Task: estimate the B2GP-PLYP-D3(BJ)//ωB97X-D3(BJ) result for gaseous BO (name: boron monoxide).
Answer: adiabatic EA 2.45 eV

Task: estimate the PBE0-D3(BJ)//ωB97X-D3(BJ) result for gaseous SnH3(NHtBu) (name: (tert-butylamido)trihydridotin) (remark: not checked against measurements; the ion is at best metastable).
Answer: adiabatic EA -0.20 eV and anion vertical detachment energy 1.15 eV

Q: What does PBE0-D3(BJ)//ωB97X-D3(BJ) give for gaseous Fe(CO)2 (name: dicarbonyliron) (remark: not checked against measurements; the double hybrid and the other functionals disagree; a ground state's spin is unsure)?
A: The adiabatic EA is 1.03 eV and the anion vertical detachment energy is 1.14 eV.

Q: What does ωB97M-V//ωB97X-D3(BJ) give for gaseous InBr2(OMe2) (name: dibromo(dimethyl ether)indium) (remark: not checked against measurements)?
A: The adiabatic EA is 2.89 eV.

Task: estimate the r2SCAN-D4//ωB97X-D3(BJ) result for gaseous AcOEt (name: ethyl acetate) (remark: not checked against measurements; the ion is at best metastable).
Answer: adiabatic electron affinity (anion is a weakly bound complex of fragments) -0.13 eV

Task: estimate the ωB97M-V//ωB97X-D3(BJ) result for gaseous HfF3(thf) (name: trifluoro(tetrahydrofuran)hafnium) (remark: not checked against measurements).
Answer: adiabatic EA 0.53 eV

Q: What does ωB97M-V//ωB97X-D3(BJ) give for gaseous HfCl(OiPr) (name: chloro(isopropoxo)hafnium) (remark: not checked against measurements; the spin-orbit correction may lower a closed shell slightly too much)?
A: The adiabatic EA is 0.66 eV.

Task: estimate the ωB97M-V//ωB97X-D3(BJ) result for gaseous TaO(NH2)3 (name: triamidooxotantalum) (remark: not checked against measurements; the ion is at best metastable; a dipole-bound anion wouldn't show in this basis).
Answer: adiabatic EA -0.32 eV

Q: What does B2GP-PLYP-D3(BJ)//ωB97X-D3(BJ) give for gaseous OsCp (name: (cyclopentadienyl)osmium) (remark: not checked against measurements; a structure keeps a stray imaginary mode; a ground state's spin is unsure)?
A: The adiabatic EA is 0.74 eV.

Task: estimate the ωB97M-V//ωB97X-D3(BJ) result for gaseous AsMe(SMe) (name: (methanethiolato)(methyl)arsenic) (remark: not checked against measurements).
Answer: adiabatic EA 1.13 eV

Task: estimate the B2GP-PLYP-D3(BJ)//ωB97X-D3(BJ) result for gaseous SeH (name: selenium monohydride).
Answer: adiabatic EA 2.06 eV

Task: estimate the CCSD(T)//ωB97X-D3(BJ) result for gaseous ScMe2 (name: dimethylscandium) (remark: not checked against measurements; spin-contaminated).
Answer: adiabatic EA 0.95 eV and anion vertical detachment energy 0.96 eV

Task: estimate the B2GP-PLYP-D3(BJ)//ωB97X-D3(BJ) result for gaseous ZrCpMe2 (name: (cyclopentadienyl)dimethylzirconium) (remark: not checked against measurements; a ground state's spin is unsure).
Answer: adiabatic EA 0.39 eV and anion vertical detachment energy 0.45 eV

Q: What does r2SCAN-D4//ωB97X-D3(BJ) give for gaseous GeMe3(O2CH) (name: (formato)trimethylgermane) (remark: not checked against measurements; the ion is at best metastable)?
A: The adiabatic electron affinity (anion is a weakly bound complex of fragments) is -0.47 eV and the anion VDE (anion is a weakly bound complex of fragments) is 2.91 eV.

Q: What does ωB97M-V//ωB97X-D3(BJ) give for gaseous B(SMe)2 (name: bis(methanethiolato)boron) (remark: not checked against measurements)?
A: The adiabatic EA is 1.02 eV.

Task: estimate the ωB97M-V//ωB97X-D3(BJ) result for gaseous BH2(PMe3) (name: dihydrido(trimethylphosphine)boron) (remark: not checked against measurements; the ion is at best metastable).
Answer: adiabatic EA -0.04 eV

Q: What does ωB97M-V//ωB97X-D3(BJ) give for gaseous WO2(OEt) (name: ethoxodioxotungsten) (remark: not checked against measurements)?
A: The adiabatic EA is 2.09 eV.

Q: What does ωB97M-V//ωB97X-D3(BJ) give for gaseous InCl(dmae) (name: chloro(2-dimethylaminoethoxo)indium) (remark: not checked against measurements)?
A: The adiabatic EA is 2.40 eV.

Task: estimate the ωB97M-V//ωB97X-D3(BJ) result for gaseous MgHEt (name: ethylhydridomagnesium) (remark: not checked against measurements; the ion is at best metastable).
Answer: adiabatic EA 0.00 eV and anion vertical detachment energy 0.42 eV

Task: estimate the B2GP-PLYP-D3(BJ)//ωB97X-D3(BJ) result for gaseous Al(OAc)3 (name: tris(acetato)aluminium) (remark: not checked against measurements; the ion is at best metastable).
Answer: adiabatic electron affinity (anion optimises to a rearranged structure) -0.47 eV and vertical detachment energy (VDE) of the structurally rearranged anion 2.16 eV

Task: estimate the ωB97M-V//ωB97X-D3(BJ) result for gaseous Sb(NMe2)3 (name: tris(dimethylamido)antimony) (remark: not checked against measurements; the ion is at best metastable).
Answer: adiabatic EA -0.29 eV and anion vertical detachment energy 0.81 eV

Q: What does r2SCAN-D4//ωB97X-D3(BJ) give for gaseous CHF2CF2CHF2 (name: 1,1,2,2,3,3-hexafluoropropane) (remark: not checked against measurements; the ion is at best metastable)?
A: The adiabatic electron affinity (anion is a weakly bound complex of fragments) is 0.09 eV and the anion VDE (anion is a weakly bound complex of fragments) is 4.40 eV.

Task: estimate the ωB97M-V//ωB97X-D3(BJ) result for gaseous CuCp(thf) (name: (cyclopentadienyl)(tetrahydrofuran)copper) (remark: not checked against measurements; the ion is at best metastable; a dipole-bound anion wouldn't show in this basis).
Answer: adiabatic electron affinity (anion is a weakly bound complex of fragments) -0.07 eV

Q: What does ωB97M-V//ωB97X-D3(BJ) give for gaseous Ta(NEt2)3 (name: tris(diethylamido)tantalum) (remark: not checked against measurements; more diffuse functions might bind the anion more; the ion is at best metastable)?
A: The adiabatic EA is -0.14 eV.

Task: estimate the ωB97M-V//ωB97X-D3(BJ) result for gaseous As2H4 (name: diarsane) (remark: not checked against measurements).
Answer: adiabatic EA 0.06 eV and anion vertical detachment energy 0.85 eV

Task: estimate the ωB97M-V//ωB97X-D3(BJ) result for gaseous In(OMe) (name: methoxoindium) (remark: not checked against measurements; more diffuse functions might bind the anion more).
Answer: adiabatic EA 0.11 eV and anion vertical detachment energy 0.17 eV

Q: What does r2SCAN-D4//ωB97X-D3(BJ) give for gaseous Ni(CO)2(NMe3) (name: dicarbonyl(trimethylamine)nickel) (remark: not checked against measurements; the double hybrid and the other functionals disagree; more diffuse functions might bind the anion more; the ion is at best metastable; a dipole-bound anion wouldn't show in this basis)?
A: The adiabatic EA is 0.21 eV.

Task: estimate the r2SCAN-D4//ωB97X-D3(BJ) result for gaseous Ru(acac)(CO) (name: (acetylacetonato)(carbonyl)ruthenium) (remark: not checked against measurements; a ground state's spin is unsure).
Answer: adiabatic EA 1.30 eV

Task: estimate the r2SCAN-D4//ωB97X-D3(BJ) result for gaseous GeMe(OMe)3 (name: trimethoxy(methyl)germane) (remark: not checked against measurements; the ion is at best metastable).
Answer: adiabatic EA -0.19 eV and anion vertical detachment energy 1.69 eV

Task: estimate the r2SCAN-D4//ωB97X-D3(BJ) result for gaseous Se2 (name: diselenium) (remark: this method's mean absolute error is over its lab check's limit).
Answer: adiabatic EA 1.83 eV

Q: What does PBE0-D3(BJ)//ωB97X-D3(BJ) give for gaseous Zr(vinyl)(OMe)3 (name: trimethoxo(vinyl)zirconium) (remark: not checked against measurements; the ion is at best metastable)?
A: The adiabatic EA is -0.24 eV and the anion vertical detachment energy is 0.74 eV.

Q: What does CCSD(T)//ωB97X-D3(BJ) give for gaseous CHCl=CHCl (name: (Z)-1,2-dichloroethylene) (remark: not checked against measurements)?
A: The AEA (highly stretched anion) is 0.03 eV and the vertical detachment energy of the anion (strongly elongated geometry) is 2.48 eV.